Calculated properties

With LDA+U, we obtain for a neutral Cd vacancy (site 2 of 2) in MgCd2Zn4O7 (space group Cm) (42-atom cell) (remark: doubtful: the moment doesn't fit the electron count, so bands are partly filled on this k-mesh) a net spin moment of the cell of 1.526 μB and a largest spin moment on one atom of 0.069 μB. With PBEsol, we obtain for a neutral P vacancy in InAlPAs (space group I212121) (32-atom cell) (remark: doubtful) a net spin moment of the cell of 0.159 μB and a largest spin moment on one atom of 0.012 μB. Calculations on a P$_{\mathrm{Se}}$ center in TlYSSe (space group P6$_3$mc) (1/8 substitution) with MS1 (remark: doubtful: the moment doesn't fit the electron count, so bands are partly filled on this k-mesh) yield a net spin moment of the cell of 0.889 μB and a largest spin moment on one atom of 0.180 μB. With r2SCAN, we obtain for a Va$_{\mathrm{Ba}}$[0] center in barium lutetium oxide (Ba$_2$Lu$_2$O$_5$) (space group Ima2) (36-atom simulation cell) (remark: doubtful) a net spin moment of the cell of 0.333 μB and a largest spin moment on one atom of 0.146 μB. With HSE06, we obtain for a Ca$_{\mathrm{V}}$ center in cubic spinel V$_2$MgO$_4$ (12.5% Ca-doped) (remark: not the ground state) a net spin moment of the cell of 13 μB and a largest spin moment on one atom of 1.857 μB. With mBJ, we obtain for a neutral Ga vacancy in GaAl5P6 (space group R3) (48-atom cell) a net spin moment of the cell of 3 μB and a largest spin moment on one atom of 0.323 μB. With TASK, we obtain for a Va$_{\mathrm{Cd}}$[0] center (next to 4 S) in ordered CdS$_{0.8}$Se$_{0.2}$ (space group I$\bar{4}$) (30-atom simulation cell) (remark: doubtful: the moment doesn't fit the electron count, so bands are partly filled on this k-mesh) a net spin moment of the cell of 1.775 μB and a largest spin moment on one atom of 0.168 μB. Calculations on a P$_{\mathrm{S}}$ center (site 3 of 3) in Zn$_6$S$_5$Te (space group R3) (1/20 substitution) with r2SCAN+D3(BJ)-ATM (remark: doubtful) yield a net spin moment of the cell of 0.500 μB and a largest spin moment on one atom of 0.102 μB. With MS-PBEl, we obtain for an Ag$_{\mathrm{Ga}}$ center in rhombohedral lanthanum gallium oxide (space group R$\bar{3}$c) (1/8 substitution) a net spin moment of the cell of 2 μB and a largest spin moment on one atom of 0.754 μB. With r2SCAN+D3(BJ)-ATM, we obtain for a N$_{\mathrm{i}}$[0] center in cotunnite-type calcium difluoride (48-atom simulation cell) a net spin moment of the cell of 1 μB and a largest spin moment on one atom of 0.505 μB. With BEEF-vdW, we obtain for a Na$_{\mathrm{Al}}$ center in sodalite-type C4A3 (1/12 substitution) a net spin moment of the cell of 2 μB and a largest spin moment on one atom of 0.302 μB. With r2SCAN+D4, we obtain for a Va$_{\mathrm{P}}$[0] center (site 5 of 5) in Ba$_2$P$_7$I (space group P2$_1$/m) (40-atom simulation cell) a net spin moment of the cell of 1 μB and a largest spin moment on one atom of 0.330 μB. Calculations on a Ti$_{\mathrm{V}}$ center in rubidium lithium vanadium sulfide (Rb$_2$LiVS$_4$) (space group Fddd) (1/4 substitution) with PBEsol (remark: doubtful: the moment doesn't fit the electron count, so bands are partly filled on this k-mesh) yield a net spin moment of the cell of 0.642 μB and a largest spin moment on one atom of 0.084 μB. Calculations on Zn substituting for Ga (next to 1 In and 3 Se) in In4Ga2TeSe5 (space group P3m1) (1 in 6) with revPBE0 yield a net spin moment of the cell of 1 μB and a largest spin moment on one atom of 0.143 μB. Calculations on a P$_{\mathrm{O}}$ center (site 6 of 6) in lutetium hafnium oxide (Lu$_4$Hf$_3$O$_{12}$) (space group P$\bar{1}$) (1/24 substitution) with r2SCAN+rVV10 yield a net spin moment of the cell of 1 μB and a largest spin moment on one atom of 0.469 μB. Calculations on an As$_{\mathrm{Te}}$ center in AlGaZnSe$_3$Te (space group P1) (1/5 substitution) with r2SCAN+D3(BJ)-ATM yield a net spin moment of the cell of 1 μB and a largest spin moment on one atom of 0.421 μB. Calculations on a neutral Mg vacancy in BaMgPF (space group P4/nmm) (64-atom cell) with r2SCAN+D3(BJ) yield a net spin moment of the cell of 2 μB and a largest spin moment on one atom of 0.258 μB. Calculations on a Hf$_{\mathrm{Al}}$ center in cubic aluminium antimonide (1/27 substitution) with r2SCAN+D3(BJ) yield a net spin moment of the cell of 1 μB and a largest spin moment on one atom of 0.463 μB. Calculations on a Cu$_{\mathrm{i}}$[0] center in Zn$_4$MgS$_3$Te$_2$ (space group Cm) (30-atom simulation cell) with r2SCAN+D3(BJ)-ATM (remark: doubtful: the moment doesn't fit the electron count, so bands are partly filled on this k-mesh) yield a net spin moment of the cell of 0.875 μB and a largest spin moment on one atom of 0.078 μB. With r2SCAN+D4, we obtain for a Va$_{\mathrm{H}}$[0] center (site 1 of 2) in LiH$_3$O$_2$ (space group C2/m) (48-atom simulation cell) a net spin moment of the cell of 1 μB and a largest spin moment on one atom of 0.319 μB. With SCAN, we obtain for an Al$_{\mathrm{Te}}$[0] center in aluminum tin telluride (Al$_2$SnTe) (space group I$\bar{4}$2d) (32-atom simulation cell) (remark: doubtful: the moment doesn't fit the electron count, so bands are partly filled on this k-mesh) a net spin moment of the cell of 1.204 μB and a largest spin moment on one atom of 0.065 μB. Calculations on a Va$_{\mathrm{N}}$[0] center (next to 4 In) in ordered In$_{0.5}$Al$_{0.5}$N (space group R3m) (32-atom simulation cell) with PBEsol (remark: doubtful) yield a net spin moment of the cell of 0.104 μB and a largest spin moment on one atom of 0.005 μB. With optB88-vdW, we obtain for a Bi$_{\mathrm{Mg}}$ center in pyrite-type magnesium dioxide (1/16 substitution) a net spin moment of the cell of 0.998 μB and a largest spin moment on one atom of 0.388 μB. With r2SCAN, we obtain for a Bi$_{\mathrm{Ba}}$ center in K2NiF4-type ZrBa$_2$O$_4$ (1/10 substitution) a net spin moment of the cell of 1 μB and a largest spin moment on one atom of 0.164 μB. Calculations on a Cl$_{\mathrm{O}}$ center (site 2 of 2) in titanium tin oxide (TiSn$_2$O$_6$) (space group P4$_2$/mnm) (1/24 substitution) with SOGGA11 (remark: doubtful) yield a net spin moment of the cell of 0.469 μB and a largest spin moment on one atom of 0.279 μB. With N12, we obtain for a N$_{\mathrm{C}}$ center in TiSiC$_2$ (space group P$\bar{4}$m2) (1/16 substitution) (remark: doubtful) a net spin moment of the cell of 0.247 μB and a largest spin moment on one atom of 0.030 μB. Calculations on a P$_{\mathrm{Ge}}$ center (site 2 of 2) in GeNO$_2$ (space group Pm) (1/8 substitution) with HSE06+D3(BJ) (remark: doubtful) yield a net spin moment of the cell of 0.000 μB and a largest spin moment on one atom of 0.000 μB. Calculations on a carbon atom occupying a nitrogen lattice site in tetragonal InGaAl2N4 (space group P-42c) (1 out of 16) with r2SCAN yield a net spin moment of the cell of 1 μB and a largest spin moment on one atom of 0.410 μB. With PBEsol, we obtain for an Ir$_{\mathrm{Ti}}$ center in pseudobrookite-type magnesium dititanate (1/12 substitution) a net spin moment of the cell of 1 μB and a largest spin moment on one atom of 0.483 μB. Calculations on a Hf$_{\mathrm{La}}$ center in lanthanum copper oxide (LaCuO$_3$) (space group Ama2) (1/6 substitution) with r2SCAN yield a net spin moment of the cell of 1 μB and a largest spin moment on one atom of 0.221 μB. With LDA, we obtain for a Bi$_{\mathrm{Mg}}$ center (site 3 of 3) in Cd$_3$Mg$_3$S$_5$Se (space group Pm) (1/6 substitution) (remark: doubtful: the moment doesn't fit the electron count, so bands are partly filled on this k-mesh) a net spin moment of the cell of 0.701 μB and a largest spin moment on one atom of 0.205 μB. Calculations on a Se$_{\mathrm{Cu}}$[0] center in a sheet of BiCuSeTe (32-atom simulation cell) with PBEsol+D3 (remark: doubtful: the moment doesn't fit the electron count, so bands are partly filled on this k-mesh) yield a net spin moment of the cell of 0.821 μB and a largest spin moment on one atom of 0.068 μB.